{"formula": "Ge11Sn5", "sg": "Cm, no. 8", "xc": "MS2", "electronic density of states near the Fermi level (within about 0.4 eV) [states/eV per atom]": 0.083}
{"formula": "ReSTe", "sg": "F-43m", "case": "Cd substituting for Re, 1 in 16", "xc": "LDA", "calculated HOMO-LUMO gap [eV]": 0.000}
{"formula": "YScZn6", "sg": "P4/mmm", "case": "Cu substituting for Zn (next to 8 Zn), 1 in 24", "xc": "HSE06", "substitution energy [eV]": -0.06}
{"formula": "Cl6CsMgTl", "sg": "P312, no. 149", "case": "(11-20)-oriented surface, 9.9 Å film", "xc": "LDA", "E_vac − E_CBM [eV]": 5.23}